Calculated properties

When an O atom (neighbours Ga at 1.87 Å (which has 4 O), Ga at 1.87 Å (4 O), In at 2.13 Å (4 O); 2.81 Å from the defect) at an O vacancy holding one H (charge +1; as H on metal; the missing O was bonded to 3 In and 1 Ga; nearest metals In at 2.2 Å, Ga at 2.3 Å, In at 2.3 Å, In at 2.7 Å and Ga at 3.6 Å) in InGaZnO4 (amorphous) is calculated with HSE06 on r²SCAN geometries (remark: such values missed their lab check; a learned potential made the glass), the quadrupole coupling C_Q of ¹⁷O is 7.10 MHz and the field-gradient asymmetry η is 0.26.